Simulation summary

According to r2SCAN+rVV10, TiCd7Hg24Se32 (Cm) (remark: the magnetic order is undecided) has a net moment of 0.02 μB/atom.